Calculated properties

## trigonal SrAs2O6 (P-31m, No. 162)
the study of doping limits (r2SCAN, against HSE06's band edges) results
upper limit of the Fermi level under n-type doping, measured down from the CBM: 0.75 eV
p-type doping limit above the VBM: 1.63 eV

## triclinic Cr2Cu5O10 (P-1, No. 2), (-111) slab
r2SCAN+U+rVV10 results
surface energy: 0.52 J m⁻²